First-principles data

compound  space group  system  functional  remark  mean electron effective mass [electron masses]  lab value
Tl2ZnSnSe4 (thallium zinc tin selenide)  I-42m, tetragonal  -  MS-PBEl  -  0.38  -
layered perovskite Nb2Sr2O7  Cmc21, orthorhombic  -2% uniaxial strain along [100]  r2SCAN meta-GGA  -  1.22  -
Rb3CoH6 (rubidium cobalt hydride)  Fm-3m, cubic  -1.2% biaxial strain in the (111) plane  GGA-PBEsol  -  0.69  -
AlSiO3  P-31m, trigonal  -2% uniaxial strain along [1-100]  TASK  doubtful  1.39  -
CSe2  P42/mnm, tetragonal  -  rev-vdW-DF2  doubtful  1.02  -
CdAs2  I4122  +1.6% biaxial strain in the (100) plane  r2SCAN meta-GGA  -  0.21  unstrained CdAs2 (I4122): electron mass = 0.2 m_e
ScAgCr2O8 (scandium silver chromium oxide)  I-4m2, tetragonal  at 8 GPa  mBJ  -  1.77  -
PbMgPF  P4/nmm  -  SCAN+rVV10  -  0.60  -
Al4Ge4Te3S  Pm, monoclinic  on the lattice of Ga4Ge4Te3S  r2SCAN+D3(BJ)  -  0.24  -
C4H4I2ZnN2  Imma, orthorhombic  -  rVV10  -  1.42  -
PtPbH6 (platinum lead hydride)  R-3m, rhombohedral  -  TASK  -  0.38  -
orthorhombic TaLaO4  -  +2.25% shear strain between [001] and [100]  r2SCAN meta-GGA  -  1.51  -
CuSr2N2O8  C2/m, monoclinic  -  r2SCAN meta-GGA  doubtful  3.86  -
HfTiMo2O10 (hafnium titanium molybdenum oxide)  P-1, triclinic  -  r2SCAN+D3(BJ)  -  1.21  -
GaInZnSe3Te  P1, triclinic  -1.2% uniaxial strain along [100]  GGA-PBEsol  -  0.12  -
C2H6N10O2  P-1  -1% biaxial strain in the (001) plane  rVV10  doubtful  4.08  -
Na3ClI2  Imm2, orthorhombic  -  TASK  -  0.44  -
C28H26Sn2  P-1, triclinic  -  TASK  -  3.07  -
C6H6N2OS2  P21, monoclinic  -  r2SCAN+D3(BJ)  doubtful  8.19  -
GaInAl4P4As2  Cm, monoclinic  -  GGA-PBEsol  -  0.33  -
C4H7I2NTe2  Cc  -  r2SCAN+SOC  doubtful  3.41  -
Cs4RbCuSb2 (cesium rubidium copper antimonide)  R-3m, rhombohedral  +2% uniaxial strain along [1-100], other dimensions held  GLLB-SC  -  0.25  -
Cs2CdSe2  Ibam  -  GGA-PBEsol  -  0.25  -
InAuGeSe2S2  C2, monoclinic  -0.8% uniaxial strain along [100]  DFT-LDA  -  0.11  -